DFT results

an isolated pair of neutral V and Xe atoms, lowest electronic state found, classical scattering by the repulsive part of the potential, by centre-of-mass energy by scalar-relativistic PBE0 (remark: not checked against measurements) => diffusion cross-section Q⁽¹⁾ at E = 100 eV 4.84 Å², diffusion cross-section Q⁽¹⁾ at E = 300 eV 2.93 Å², diffusion cross-section Q⁽¹⁾ at E = 1000 eV 1.50 Å², diffusion cross-section Q⁽¹⁾ at E = 3000 eV 0.772 Å²
an isolated pair of neutral Fe and Re atoms, lowest electronic state found, classical scattering by the repulsive part of the potential, by centre-of-mass energy by scalar-relativistic PBE0 (remark: not checked against measurements) => diffusion cross-section Q⁽¹⁾ at E = 100 eV 3.87 Å², diffusion cross-section Q⁽¹⁾ at E = 300 eV 2.60 Å², diffusion cross-section Q⁽¹⁾ at E = 1000 eV 1.54 Å², diffusion cross-section Q⁽¹⁾ at E = 3000 eV 0.861 Å²
free pair of neutral bromine and yttrium atoms, lowest electronic state found, classical scattering by the repulsive part of the potential, by centre-of-mass energy by scalar-relativistic r2SCAN (remark: not checked against measurements) => diffusion cross-section Q⁽¹⁾ at E = 100 eV 4.92 Å², diffusion cross-section Q⁽¹⁾ at E = 300 eV 2.95 Å², diffusion cross-section Q⁽¹⁾ at E = 1000 eV 1.53 Å², diffusion cross-section Q⁽¹⁾ at E = 3000 eV 0.808 Å²
free pair of neutral boron and bismuth atoms, lowest electronic state found, classical scattering by the repulsive part of the potential, by centre-of-mass energy by scalar-relativistic Hartree-Fock (remark: not checked against measurements) => diffusion cross-section Q⁽¹⁾ at E = 100 eV 2.99 Å², diffusion cross-section Q⁽¹⁾ at E = 300 eV 1.69 Å², diffusion cross-section Q⁽¹⁾ at E = 1000 eV 0.816 Å², diffusion cross-section Q⁽¹⁾ at E = 3000 eV 0.366 Å²
free pair of neutral helium and aluminum atoms, lowest electronic state found, classical scattering by the repulsive part of the potential, by centre-of-mass energy by scalar-relativistic r2SCAN (remark: not checked against measurements) => diffusion cross-section Q⁽¹⁾ at E = 100 eV 1.11 Å², diffusion cross-section Q⁽¹⁾ at E = 300 eV 0.451 Å², diffusion cross-section Q⁽¹⁾ at E = 1000 eV 0.133 Å², diffusion cross-section Q⁽¹⁾ at E = 3000 eV 0.0380 Å²
free pair of neutral rhodium and gold atoms, lowest electronic state found, classical scattering by the repulsive part of the potential, by centre-of-mass energy by scalar-relativistic r2SCAN (remark: not checked against measurements) => diffusion cross-section Q⁽¹⁾ at E = 100 eV 5.30 Å², diffusion cross-section Q⁽¹⁾ at E = 300 eV 3.49 Å², diffusion cross-section Q⁽¹⁾ at E = 1000 eV 2.06 Å², diffusion cross-section Q⁽¹⁾ at E = 3000 eV 1.17 Å²
free pair of neutral aluminum and niobium atoms, lowest electronic state found, classical scattering by the repulsive part of the potential, by centre-of-mass energy by scalar-relativistic ωB97M-V (remark: not checked against measurements) => diffusion cross-section Q⁽¹⁾ at E = 100 eV 3.77 Å², diffusion cross-section Q⁽¹⁾ at E = 300 eV 2.18 Å², diffusion cross-section Q⁽¹⁾ at E = 1000 eV 1.04 Å², diffusion cross-section Q⁽¹⁾ at E = 3000 eV 0.494 Å²
free pair of neutral silicon and germanium atoms, lowest electronic state found, classical scattering by the repulsive part of the potential, by centre-of-mass energy by scalar-relativistic CCSD(T) (remark: not checked against measurements) => diffusion cross-section Q⁽¹⁾ at E = 100 eV 3.13 Å², diffusion cross-section Q⁽¹⁾ at E = 300 eV 1.83 Å², diffusion cross-section Q⁽¹⁾ at E = 1000 eV 0.941 Å², diffusion cross-section Q⁽¹⁾ at E = 3000 eV 0.436 Å²